model native oxide of Mo: a-MoO3, 4.1 OH nm⁻², reaction Ru(EtCp)2 → C14H17Ru* + H* (by C-H scission; Ru(EtCp)2 = bis(ethylcyclopentadienyl)ruthenium) at a full inhibitor layer of aniline (bound by aniline + OH* → C6H6N* + H2O; 2.7 per nm²), less one molecule per cell,, surface cell area 1.46 nm², p = 10 Pa by transition-state theory on HSE06-D3(BJ)//r2SCAN+rVV10 (remark: not checked against measurements; a structure isn't fully relaxed; from a constrained structure, not a true saddle; one patch of a glass that a learned potential made; the product can fall back, so it assumes a further step that takes 1 s; with estimated vibrations) -> base-10 logarithm of the per-site net rate in s⁻¹ at 150 °C, assuming no competing reactions -11.2, base-10 logarithm of the per-site net rate in s⁻¹ at 250 °C, assuming no competing reactions -11.7, base-10 logarithm of the per-site net rate in s⁻¹ at 350 °C, assuming no competing reactions -12.1
a-HfO2 with a surface OH coverage of 6.7 per nm², reaction O-H* + Hf(NMe2)4 → O-Hf(NMe2)3* + HNMe2 (Hf(NMe2)4 = tetrakis(dimethylamido)hafnium) at a full inhibitor layer of dichlorodimethylsilane (bound by SiMe2Cl2 + H* → SiC2H6Cl* + HCl; 3.3 per nm²), surface cell area 1.19 nm², p = 10 Pa by transition-state theory on ωB97M-V//r2SCAN+rVV10 (remark: not checked against measurements; a surface atom is drawn up, over an unknown barrier; one patch of a glass that a learned potential made; with estimated vibrations) -> base-10 logarithm of the per-site net rate in s⁻¹ at 150 °C, assuming no competing reactions -29.0, base-10 logarithm of the per-site net rate in s⁻¹ at 250 °C, assuming no competing reactions -24.5, base-10 logarithm of the per-site net rate in s⁻¹ at 350 °C, assuming no competing reactions -21.4
a-Al2O3 with a surface OH coverage of 7.2 per nm², reaction [C6H6N]* + ZnEt2 → Et* + [C6H6N]ZnEt (ZnEt2 = diethylzinc) at a full inhibitor layer of aniline (bound by aniline + OH* → C6H6N* + H2O; 4.5 per nm²), surface cell area 1.11 nm², p = 10 Pa by transition-state theory on r2SCAN+rVV10 (remark: not checked against measurements; a higher saddle may lie on the way; one patch of a glass that a learned potential made; the slab has a lower form; with estimated vibrations) -> base-10 logarithm of the per-site net rate in s⁻¹ at 150 °C, assuming no competing reactions -25.7, base-10 logarithm of the per-site net rate in s⁻¹ at 250 °C, assuming no competing reactions -21.1, base-10 logarithm of the per-site net rate in s⁻¹ at 350 °C, assuming no competing reactions -17.9
Cu(111) (clean surface), reaction Ru(dmpd)2 → Ru(dmpd)* + dmpd* (Ru(dmpd)2 = bis(2,4-dimethylpentadienyl)ruthenium), surface cell area 1.48 nm², p = 10 Pa by transition-state theory on optB88-vdW//r2SCAN+rVV10 (remark: r2SCAN+rVV10 missed its lab check on sticking probabilities; crowded by its periodic images; from a constrained structure, not a true saddle; the product can fall back, so it assumes a further step that takes 1 s; with estimated vibrations) -> base-10 logarithm of the per-site net rate in s⁻¹ at 150 °C, assuming no competing reactions -9.1, base-10 logarithm of the per-site net rate in s⁻¹ at 250 °C, assuming no competing reactions -7.5, base-10 logarithm of the per-site net rate in s⁻¹ at 350 °C, assuming no competing reactions -6.8, base-10 logarithm of the per-site net rate in s⁻¹ at 450 °C, assuming no competing reactions -7.6